We ran r²SCAN on HgPd23Sb12Te12 in R3, No. 146 and found that its shear modulus of elasticity is 26 GPa and its E is 72 GPa.

We ran r²SCAN on Ho2O2S in P-3m1 and found that its crystal density is 8.16 g/cc and its formation energy with respect to competing phases is -112 meV atom⁻¹. In the lab, it shows a density of 8.02 g/cm³ (X-ray).

When Mg on Ga's site in InGa7Sb8 in F-43m is calculated with a hydrogen-like model (on r²SCAN+rVV10's band mass) (remark: a hydrogen-like estimate), the acceptor energy level EA measured from the top of the valence band is 0.02 eV and the deepest defect transition level, from the nearer of the VBM and CBM is 0.02 eV.

When IrPSe in P2_13, No. 198 is calculated with HSE, the calculated VBM–CBM gap is 2.25 eV.

When Mn13Ge2 in P-1, No. 2 is calculated with r²SCAN, the bulk elastic modulus is 80 GPa.

When strontium orthoborate in R-3c, No. 167 is calculated with HSE, the calculated Eg (direct) is 6.45 eV.

When MnMg2Ba2F10 in C2/m, No. 12 is calculated with r²SCAN+U, the crystal density is 4.57 g/cc and the formation energy with respect to competing phases is -1 meV atom⁻¹.

When a (20-1) slab of SnHgCu2SeS3 in Cm, No. 8 is calculated with r²SCAN, the surface energy is 0.42 J/m2.